Computed values

According to GGA-PBEsol, the beryllium mercury zinc selenide BeHgZnSe3 in Imm2, #44 has an effective mass of electrons of 0.08 mₑ. According to GGA-PBEsol, the sodium thallium oxide NaTlO2 in R3m, #160 has an effective mass of electrons of 0.23 mₑ. At the GGA-PBEsol level, ordered CsCaAs0.5Sb0.5 in P4mm, #99 shows an effective mass of electrons of 0.22 mₑ. According to HSE, Cs3Cu3As2 in R-3m (remark: doubtful) has an effective mass of electrons of 0.37 mₑ. According to GGA-PBEsol, the yttrium gallium aluminum nitride YGaAlN3 in P63mc, #186 has an effective mass of electrons of 0.23 mₑ. According to r2SCAN+rVV10, PbZnSeTe in R3m, #160 has an effective mass of electrons of 0.49 mₑ. According to GGA-PBEsol, Mg3Cd2HgS6 in C2/m has an effective mass of electrons of 0.25 mₑ. At the r²SCAN level, AgIO3 in R3m shows an effective mass of electrons of 0.58 mₑ. According to GGA-PBEsol, the rubidium gold bromide Rb2AuBr in R-3m, #166 has an effective mass of electrons of 0.38 mₑ. According to r²SCAN, MgGe4O9 in C2, #5 has an effective mass of electrons of 0.33 mₑ. At the DFT-LDA level, Mo3S5Te in Cm, #8 shows an effective mass of electrons of 0.75 mₑ. At the rVV10 level, the vanadium zinc bromide VZnBr4 in C2/m, #12 (remark: not the ground state) shows an effective mass of electrons of 0.32 mₑ. According to TM, the potassium platinum oxide K2PtO2 in Cmc21, #36 (remark: doubtful) has an effective mass of electrons of 1.63 mₑ. According to HSE, ordered Mg0.2Cd0.2Zn0.6O in Imm2, #44 has an effective mass of electrons of 0.27 mₑ. At the r²SCAN level, Ba2SrH3O3Br3 in R3, #146 shows an effective mass of electrons of 0.39 mₑ. At the r²SCAN level, RbMg4Sb3 in P4/mmm shows an effective mass of electrons of 0.38 mₑ. According to GGA-PBEsol, the rubidium barium antimonide RbBaSb in F-43m, #216 has an effective mass of electrons of 0.22 mₑ. According to TPSS, KLiPdO2 in C2/m has an effective mass of electrons of 1.43 mₑ. According to rSCAN, Sr3CaSO3 in Pm-3m, #221 has an effective mass of electrons of 0.49 mₑ. At the HISS level, ordered BeGe0.5Si0.5As2 in I-4, #82 shows an effective mass of electrons of 0.30 mₑ. At the r²SCAN level, Pb6SiO8 in F-43m, #216 shows an effective mass of electrons of 0.46 mₑ. According to AM05, Na2YbCl4 in I4/mmm has an effective mass of electrons of 0.47 mₑ. According to HSE, Al6BAs7 in R3m, #160 has an effective mass of electrons of 0.14 mₑ. At the GGA-PBEsol level, the thallium titanium oxide Tl2Ti2O7 in C2/m, #12 shows an effective mass of electrons of 0.75 mₑ.